crystal; space group; functional; least direct gap by evGW0 [eV]
Cl1 F3 Nb1; C2/m, No. 12; evGW0 from PBE; 4.11
Hf1 Na2 S3; C2/m, No. 12; evGW0 from r2SCAN; 3.96
Bi4 Cd1 Te7; P-3m1, No. 164; evGW0 from PBE; 0.84
Sr2PCl; I41/amd; evGW0 from PBE; 2.63
Bi1 Ir1 Se1; Pca2₁, No. 29; evGW0 from PBE; 1.27
anti-Ruddlesden–Popper Ba₄As₂O; I4/mmm, No. 139; evGW0 from r2SCAN; 1.72
In1 Li1 Se4 Zn2; P-42m, No. 111; evGW0 from PBE; 2.51
Li3VS4; P-43m; evGW0 from r2SCAN; 4.81